Relaxed structures from a DFT study of randomly placed Nb vacancies in Nb3Al (Pm-3n); 6.2 per 100 lattice sites, or 8% of the Nb sites

They can include metastable forms, forms that only their symmetry keeps from distorting, and reference structures, such as a clean host or a free molecule. Many lattices were held, and may come from another functional. Learned potentials proposed many of the starting structures, and made any amorphous part.

A periodic cell (48 Al and 132 Nb atoms), relaxed in PBEsol with the lattice free:
180
Lattice="-0.0356 -10.2804 -10.1949 0.0031 -10.2742 10.1888 -15.4739 -0.0244 -0.029" pbc="T T T"
Al -10.334 -10.29 -10.176
Al -5.247 -10.282 -10.163
Nb -14.207 -10.333 -7.679
Nb -3.892 -10.255 -7.674
Al -2.694 -7.722 -7.658
Al -12.924 -12.887 -7.629
Nb -9.077 -10.252 -7.601
Nb -6.51 -10.252 -7.609
Nb -1.33 -10.333 -7.616
Nb -11.685 -10.248 -7.639
Al -12.892 -7.708 -7.599
Al -7.795 -7.705 -7.582
Nb -15.486 -12.858 -6.398
Nb -10.344 -12.916 -6.391
Nb -5.198 -12.853 -6.396
Nb -5.252 -7.729 -6.241
Nb -10.252 -7.72 -6.024
Nb -7.761 -14.213 -5.158
Nb -7.737 -11.61 -5.174
Nb -12.926 -14.185 -5.106
Nb -2.612 -14.186 -5.098
Nb -2.633 -11.559 -5.141
Nb -12.943 -11.387 -5.139
Al -10.308 -10.409 -5.101
Al -5.199 -10.319 -5.13
Al -0.09 -10.341 -5.097
Nb -2.626 -8.99 -5.096
Nb -7.834 -6.431 -5.08
Nb -2.5 -6.404 -5.141
Nb -7.807 -9.021 -5.037
Nb -0.085 -7.679 -4.145
Nb -15.497 -12.911 -3.864
Nb -10.385 -12.938 -3.867
Nb -5.176 -12.864 -3.853
Al -12.901 -7.73 -2.69
Nb -14.22 -15.417 -2.582
Nb -9.04 -15.428 -2.578
Nb -1.299 -15.383 -2.56
Al -12.938 -12.861 -2.603
Al -7.786 -12.881 -2.632
Al -2.599 -12.82 -2.561
Nb -6.47 -10.363 -2.558
Nb -14.192 -10.27 -2.629
Nb -11.642 -10.309 -2.583
Nb -9.045 -10.331 -2.565
Nb -3.9 -10.25 -2.631
Al -2.495 -7.691 -2.602
Nb -14.151 -5.159 -2.638
Nb -9.031 -5.18 -2.586
Nb -1.257 -5.152 -2.586
Nb -11.63 -5.113 -2.577
Nb -3.869 -5.11 -2.584
Al -2.584 -2.58 -2.553
Al -7.81 -17.999 -2.525
Nb -11.666 -15.45 -2.542
Nb -6.495 -15.376 -2.531
Nb -3.913 -15.352 -2.513
Nb -1.302 -10.251 -2.542
Al -7.706 -7.778 -2.505
Nb -6.459 -5.159 -2.539
Al -12.909 -2.583 -2.546
Al -7.765 -2.608 -2.546
Nb -10.324 -7.762 -1.545
Nb -15.449 -7.734 -1.454
Nb -5.214 -17.978 -1.39
Nb -5.115 -7.75 -1.438
Nb -10.398 -12.839 -1.297
Nb -5.169 -12.824 -1.278
Nb -0.027 -12.776 -1.265
Nb -10.322 -2.64 -1.295
Nb -5.168 -2.57 -1.278
Nb -0.007 -2.633 -1.276
Nb -10.383 -17.999 -1.245
Nb -12.828 -19.263 -0.061
Nb -12.936 -11.55 -0.09
Nb -2.573 -8.961 -0.054
Nb -12.824 -6.486 -0.096
Nb -2.585 -6.454 -0.068
Al -15.458 -5.203 -0.051
Al -0.045 -20.547 -0.006
Nb -2.766 -19.25 -0.048
Nb -7.791 -19.229 0.037
Nb -12.838 -16.726 0.016
Nb -7.776 -16.668 0.029
Nb -2.742 -16.697 -0.016
Al -10.305 -15.428 0
Al -5.253 -15.403 -0.002
Al -0.041 -15.381 0.018
Nb -12.913 -14.192 0.009
Nb -2.627 -14.158 -0.011
Nb -7.756 -13.947 -0.023
Nb -2.575 -11.509 -0.047
Al -15.487 -10.259 -0.03
Al -10.371 -10.281 -0.048
Al -5.105 -10.216 -0.031
Nb -7.714 -9.238 0.004
Nb -12.907 -8.98 -0.026
Nb -7.654 -6.584 -0.025
Al -10.269 -5.21 -0.041
Al -5.144 -5.222 -0.035
Nb -7.713 -3.953 -0.032
Nb -12.88 -3.913 -0.034
Nb -2.587 -3.891 -0.016
Nb -7.762 -1.279 -0.023
Nb -2.563 -1.233 0.002
Nb -12.914 -1.267 0.072
Nb -10.28 -7.776 1.174
Nb -15.429 -7.747 1.236
Nb -15.447 -2.602 1.24
Nb -5.25 -17.977 1.279
Nb -10.369 -12.892 1.269
Nb -5.177 -12.818 1.259
Nb -0.033 -12.796 1.293
Nb -10.347 -2.581 1.256
Nb -5.161 -2.635 1.263
Nb -10.328 -17.977 1.4
Nb -5.141 -7.718 1.383
Nb -3.868 -15.452 2.495
Nb -14.182 -15.322 2.531
Al -2.596 -12.877 2.527
Al -12.916 -12.823 2.503
Nb -14.235 -10.266 2.49
Nb -11.593 -10.258 2.463
Nb -8.953 -10.306 2.529
Nb -1.513 -10.231 2.531
Al -12.874 -7.753 2.534
Al -7.746 -7.782 2.5
Al -2.503 -7.624 2.505
Nb -14.154 -5.218 2.522
Nb -11.602 -5.191 2.494
Nb -9.005 -5.217 2.53
Nb -6.43 -5.191 2.482
Nb -3.866 -5.117 2.525
Al -7.745 -2.595 2.489
Al -2.573 -2.571 2.527
Nb -11.672 -15.43 2.562
Nb -9.062 -15.434 2.579
Nb -6.491 -15.407 2.553
Nb -1.289 -15.388 2.595
Al -7.74 -12.85 2.565
Nb -6.21 -10.265 2.62
Nb -1.262 -5.111 2.554
Nb -5.152 -12.902 3.791
Nb -10.308 -12.809 3.793
Nb -0.06 -12.782 3.806
Nb -15.462 -7.754 3.822
Nb -10.314 -7.778 3.774
Nb -12.906 -14.081 5.047
Nb -7.732 -9.025 5.027
Nb -2.654 -8.965 5.044
Al -5.155 -15.431 5.06
Al -15.457 -15.3 5.063
Al -10.346 -15.301 5.078
Nb -7.727 -14.135 5.084
Nb -2.579 -14.11 5.062
Nb -7.711 -11.539 5.089
Nb -2.632 -11.495 5.118
Al -10.28 -10.266 5.064
Al -0.123 -10.2 5.063
Nb -12.938 -9.251 5.073
Nb -12.919 -6.533 5.082
Nb -7.851 -6.459 5.118
Nb -2.408 -6.437 5.109
Al -15.419 -5.183 5.067
Al -10.36 -5.208 5.071
Al -5.137 -5.177 5.09
Al -5.189 -10.328 5.198
Nb -10.329 -12.795 6.328
Nb -0.019 -12.725 6.346
Nb -5.195 -12.925 6.35
Nb -10.308 -7.755 6.355
Nb -0.006 -7.712 6.523
Nb -14.21 -10.297 7.616
Nb -9.02 -10.263 7.615
Nb -1.31 -10.296 7.623
Al -12.873 -7.74 7.595
Al -2.611 -7.698 7.618
Nb -6.469 -10.35 7.707
Nb -11.629 -10.289 7.698
Nb -3.907 -10.298 7.695

A periodic cell (48 Al and 132 Nb atoms), relaxed in PBEsol with the lattice free:
180
Lattice="5.143 -10.2618 5.0627 15.3957 5.1175 0.0061 -0.0143 5.1789 15.2982" pbc="T T T"
Nb 15.386 2.574 1.318
Nb 10.237 2.474 1.55
Al 7.621 -2.656 2.535
Nb 14.095 -0.055 2.549
Nb 1.219 0.004 2.523
Al 7.596 2.44 2.529
Nb 14.02 5.171 2.492
Al 2.599 -2.59 2.625
Nb 6.373 -0.139 2.591
Nb 8.938 -0.075 2.605
Nb 3.814 -0.038 2.608
Nb 11.509 0.009 2.608
Nb 16.678 -0.014 2.561
Al 12.861 2.583 2.593
Nb 15.363 -2.546 3.761
Nb 5.097 2.62 3.791
Nb 15.456 2.526 3.86
Nb 5.067 -2.604 4.113
Al 5.231 -5.185 5.036
Nb 7.781 -3.88 5.05
Nb 17.912 -3.636 5.026
Nb 7.7 3.87 5.031
Al 15.365 5.127 5.044
Nb 7.73 -8.998 5.115
Nb 7.762 -6.393 5.108
Nb 12.878 -6.428 5.075
Al 10.347 -5.177 5.095
Al 15.447 -5.152 5.066
Nb 2.623 -4.077 5.106
Nb 12.992 -3.865 5.077
Nb 2.504 -1.41 5.15
Nb 7.457 -1.281 5.12
Nb 12.886 -1.258 5.125
Al 10.21 -0.161 5.123
Al 15.384 -0.012 5.1
Al 5.014 0.065 5.142
Nb 2.5 1.258 5.069
Nb 7.657 1.251 5.091
Nb 12.864 1.257 5.148
Nb 12.842 3.886 5.103
Nb 10.281 2.582 6.121
Nb 5.171 -7.74 6.169
Nb 10.214 -7.754 6.335
Nb 15.435 -2.632 6.35
Nb 5.123 2.63 6.35
Nb 15.36 2.564 6.43
Al 7.691 -2.585 7.54
Al 7.661 -7.713 7.616
Nb 6.252 -5.239 7.576
Nb 8.971 -5.182 7.575
Nb 11.749 -5.211 7.603
Nb 16.563 -5.033 7.638
Al 12.942 -2.492 7.624
Al 17.999 -2.489 7.562
Nb 6.346 0.057 7.601
Nb 8.992 0.108 7.628
Nb 11.579 0.091 7.598
Al 7.701 2.609 7.603
Al 12.831 2.625 7.645
Al 2.567 2.71 7.618
Nb 9.052 5.134 7.65
Al 2.466 -2.643 7.652
Nb 3.546 0.076 7.687
Nb 14.311 0.122 7.668
Nb 14.339 5.141 7.659
Nb 11.612 5.156 7.658
Nb 10.331 -2.586 8.541
Nb 5.053 -2.387 8.544
Nb 5.127 -7.681 8.809
Nb 10.279 2.561 8.838
Nb 15.478 -2.458 8.874
Nb 5.08 2.565 8.88
Nb 15.439 7.808 8.93
Nb 15.38 2.641 8.983
Nb 7.697 -3.802 10.014
Nb 7.662 -1.281 9.981
Nb 7.688 -6.353 10.062
Al 5.137 -5.061 10.148
Al 10.28 -5.071 10.082
Nb 12.827 -3.825 10.134
Nb 17.993 -3.808 10.146
Nb 12.845 -1.256 10.14
Al 5.101 0.024 10.128
Al 10.264 -0.012 10.133
Nb 7.712 3.868 10.149
Al 15.425 -5.027 10.218
Nb 2.548 -1.272 10.204
Nb 17.957 -1.243 10.214
Nb 2.543 1.332 10.22
Nb 7.696 1.295 10.182
Nb 12.836 1.31 10.173
Nb 12.913 3.859 10.217
Nb 2.572 3.968 10.201
Al 10.287 5.108 10.217
Nb 12.848 6.412 10.213
Al 15.399 0.107 10.253
Nb 18.003 1.343 10.26
Al 15.393 5.169 10.302
Nb 10.322 -2.557 11.317
Nb 5.133 -2.501 11.34
Nb 5.142 -7.646 11.401
Nb 15.449 -2.472 11.439
Nb 5.098 2.606 11.455
Nb 10.19 2.558 11.466
Nb 15.38 7.765 11.482
Nb 15.393 2.603 11.721
Nb 11.562 -5.097 12.631
Al 7.738 -2.506 12.564
Nb 6.456 -4.997 12.714
Nb 8.988 -5.008 12.681
Al 12.864 -2.556 12.702
Al 18.008 -2.559 12.73
Nb 6.41 -0.021 12.688
Nb 8.971 0.038 12.679
Nb 11.527 -0.004 12.682
Nb 16.705 0.01 12.733
Nb 19.294 0.017 12.704
Nb 3.847 0.053 12.687
Al 12.721 2.585 12.737
Al 18.058 2.593 12.726
Nb 3.826 5.164 12.72
Nb 14.121 0 12.774
Al 2.551 2.594 12.755
Al 7.643 2.575 12.763
Nb 8.978 5.106 12.805
Nb 6.403 5.179 12.758
Nb 11.532 5.188 12.796
Nb 14.091 5.163 12.819
Nb 16.646 5.162 12.84
Al 12.833 7.745 12.798
Nb 10.321 -2.533 13.945
Nb 15.433 -2.615 14.017
Nb 5.195 -2.497 14.004
Nb 5.126 2.545 14.061
Nb 10.169 2.574 14.084
Nb 10.284 7.726 14.141
Nb 15.384 7.736 14.076
Al 10.262 -5.079 15.232
Nb 7.687 -3.525 15.231
Al 5.192 -5.03 15.268
Nb 12.845 -3.844 15.27
Nb 12.843 -1.241 15.292
Nb 18.025 -1.244 15.298
Al 15.437 -0.061 15.282
Al 5.047 -0.001 15.299
Al 10.311 0.063 15.292
Nb 7.657 1.076 15.298
Nb 12.827 1.328 15.28
Nb 18.062 1.326 15.256
Nb 7.714 3.78 15.347
Nb 2.548 3.875 15.307
Nb 12.702 3.868 15.343
Nb 17.938 3.853 15.251
Al 5.127 5.098 15.32
Nb 7.684 6.407 15.321
Al 15.362 10.282 15.282
Nb 2.54 1.31 15.389
Al 10.217 5.164 15.367
Al 15.336 5.215 15.361
Nb 12.738 6.493 15.398
Nb 12.778 9.09 15.376
Nb 15.324 2.565 16.313
Nb 10.336 -2.494 16.524
Nb 15.44 -2.581 16.582
Nb 5.09 2.517 16.633
Nb 5.027 -2.55 16.744
Nb 10.237 2.602 16.746
Al 17.82 2.597 17.729
Nb 6.437 -5.118 17.781
Al 12.888 -2.548 17.833
Nb 6.393 -0.018 17.83
Nb 14.145 0.07 17.804
Nb 16.68 0.053 17.812
Nb 19.244 0.066 17.828
Al 12.834 2.585 17.837
Al 7.739 -2.555 17.859
Nb 3.836 0.019 17.88
Nb 8.969 -0.006 17.852
Nb 11.558 -0.02 17.861
Nb 10.329 -2.593 19.088

A periodic cell (48 Al and 132 Nb atoms), relaxed in PBEsol with the lattice free:
180
Lattice="0.021 -10.2152 -10.3389 0.0295 -10.1352 10.2593 -15.3131 -5.0497 -0.0263" pbc="T T T"
Nb -10.182 -12.824 -9.04
Nb -4.992 -12.717 -9.025
Nb -14.254 -15.32 -7.869
Nb -11.473 -15.323 -7.787
Nb -8.842 -15.3 -7.786
Al -7.59 -12.769 -7.846
Al -2.481 -12.533 -7.755
Nb -6.287 -10.212 -7.774
Al -12.786 -12.824 -7.732
Nb -3.666 -10.043 -7.725
Nb -10.224 -12.773 -6.473
Nb -4.961 -12.687 -6.497
Nb -0.042 -12.715 -6.502
Nb -0.06 -7.735 -6.463
Nb -7.527 -16.641 -5.218
Al -15.155 -15.273 -5.152
Al -9.963 -15.256 -5.208
Al -5.065 -15.2 -5.244
Al 0.031 -15.242 -5.195
Nb -12.597 -14.264 -5.21
Nb -7.542 -13.771 -5.189
Nb -2.511 -13.84 -5.198
Nb -12.857 -11.56 -5.202
Al -10.32 -10.209 -5.199
Al -5.084 -10.162 -5.193
Nb -7.709 -9.179 -5.206
Nb -2.606 -6.598 -5.24
Al -0.067 -5.171 -5.159
Nb -12.821 -18.841 -5.146
Nb -2.478 -11.109 -5.131
Nb -4.995 -17.757 -3.971
Nb -10.149 -17.766 -3.946
Nb -10.245 -12.768 -3.929
Nb -5.036 -12.652 -3.89
Nb 0.023 -12.685 -3.915
Nb -10.153 -7.672 -3.901
Nb -5.155 -7.677 -3.916
Nb 0.009 -7.713 -3.908
Nb -13.988 -20.343 -2.695
Nb -6.336 -15.234 -2.709
Nb -3.805 -15.212 -2.693
Al -2.562 -12.683 -2.684
Nb -11.436 -20.327 -2.639
Nb -8.887 -20.276 -2.624
Al -7.587 -17.752 -2.59
Al -2.486 -17.794 -2.601
Nb -11.45 -15.281 -2.645
Nb -8.874 -15.223 -2.61
Nb -1.231 -15.219 -2.637
Al -12.758 -12.732 -2.641
Nb -14.092 -10.199 -2.639
Nb -11.476 -10.17 -2.626
Nb -8.914 -10.246 -2.622
Nb -6.357 -10.238 -2.553
Al -7.653 -7.712 -2.639
Al -12.748 -7.624 -2.618
Al -2.593 -7.596 -2.551
Nb -4.088 -5.06 -2.623
Nb -1.395 -5.095 -2.618
Al -12.754 -17.804 -2.532
Nb -14.031 -15.255 -2.512
Al -7.587 -12.738 -2.527
Nb -3.843 -10.176 -2.542
Nb -1.276 -10.191 -2.524
Nb -10.172 -17.8 -1.368
Nb -4.976 -17.85 -1.345
Nb 0.004 -17.804 -1.329
Nb -10.174 -12.728 -1.327
Nb -0.052 -12.749 -1.291
Nb -15.299 -7.637 -1.327
Nb -10.154 -7.597 -1.332
Nb -5.137 -7.6 -1.301
Nb -0.025 -7.643 -1.306
Nb -5.115 -12.741 -1.066
Nb -12.703 -21.65 -0.087
Nb -7.61 -21.623 -0.15
Al -10.138 -20.365 -0.059
Al -5.057 -20.361 -0.061
Al -15.206 -20.347 -0.061
Nb -2.473 -19.228 -0.121
Nb -7.673 -16.522 -0.058
Nb -2.522 -16.33 -0.149
Al -5.138 -15.347 -0.125
Nb -12.8 -13.957 -0.056
Nb -2.516 -11.611 -0.108
Al -10.19 -10.159 -0.098
Al -5.046 -10.138 -0.052
Nb -12.802 -8.904 -0.063
Nb -2.566 -6.262 -0.07
Al -10.139 -5.086 -0.052
Nb -2.632 -3.504 -0.104
Nb -12.681 -24.19 -0.046
Nb -12.656 -19.095 -0.002
Nb -7.583 -19.064 -0.006
Nb -12.816 -16.535 0.011
Al -10.24 -15.259 -0.034
Nb -7.701 -13.973 0.01
Nb -12.762 -11.409 -0.045
Al -0.063 -10.197 0.036
Nb -7.652 -8.895 -0.024
Nb -2.559 -8.874 -0.004
Nb -12.744 -6.353 -0.033
Nb -7.583 -6.349 0.042
Al -0.018 -5.104 -0.028
Nb -7.569 -3.796 -0.028
Nb -7.584 -11.421 0.056
Al -5.023 -5.022 0.069
Nb -0.012 -17.863 1.2
Nb -15.269 -17.798 1.247
Nb -10.167 -17.819 1.245
Nb -5.064 -17.826 1.182
Nb -10.224 -12.71 1.272
Nb -0.037 -7.655 1.296
Nb -10.154 -7.599 1.303
Nb -5.009 -7.554 1.285
Nb -0.002 -2.605 1.282
Al -2.545 -17.698 2.331
Nb -3.808 -15.205 2.424
Nb -14.024 -20.401 2.531
Nb -11.451 -20.371 2.488
Nb -8.859 -20.372 2.498
Nb -6.338 -15.261 2.48
Nb -14.084 -15.246 2.514
Al -12.783 -12.674 2.528
Al -2.481 -12.746 2.524
Nb -6.181 -10.17 2.481
Nb -1.553 -10.178 2.51
Nb -9.092 -10.148 2.495
Al -12.785 -7.613 2.516
Nb -3.494 -4.919 2.506
Al -12.719 -17.809 2.552
Al -7.613 -17.806 2.552
Nb -1.291 -15.295 2.568
Nb -11.49 -15.235 2.56
Nb -8.893 -15.211 2.571
Al -7.665 -12.629 2.56
Nb -14.065 -10.097 2.558
Al -7.612 -7.687 2.56
Al -2.526 -7.546 2.577
Nb -6.272 -5.049 2.607
Nb -5.033 -12.638 3.573
Nb -10.131 -17.788 3.835
Nb -5.061 -17.799 3.778
Nb 0.009 -12.717 3.812
Nb -10.162 -12.65 3.825
Nb 0.002 -7.584 3.801
Nb -10.226 -7.543 3.845
Nb -5.042 -7.525 3.813
Nb -7.634 -11.01 4.891
Al -15.28 -15.205 5.038
Al -5.056 -15.219 4.973
Nb -7.593 -13.845 5.024
Nb -12.785 -19.083 5.1
Nb -12.728 -16.486 5.085
Nb -7.559 -16.539 5.065
Al -10.128 -15.218 5.137
Nb -2.567 -14.028 5.078
Nb -12.729 -13.885 5.094
Nb -2.539 -11.462 5.05
Nb -12.786 -11.284 5.085
Al -10.285 -10.071 5.126
Al -5.004 -10.105 5.083
Nb -2.47 -8.857 5.188
Nb -2.561 -6.264 5.188
Nb -5.149 -12.646 6.221
Nb -10.123 -12.631 6.342
Nb -15.274 -12.651 6.363
Nb -0.011 -12.736 6.382
Nb -13.98 -15.201 7.62
Nb -8.612 -15.204 7.617
Al -2.586 -12.719 7.554
Al -7.623 -12.562 7.575
Nb -1.25 -10.159 7.596
Nb -11.358 -15.205 7.658
Al -12.714 -12.672 7.668
Nb -3.816 -10.166 7.685
Nb -6.342 -10.051 7.658
Nb -10.116 -12.675 8.917
Nb -5.113 -12.649 8.877
Al -15.232 -15.227 10.141
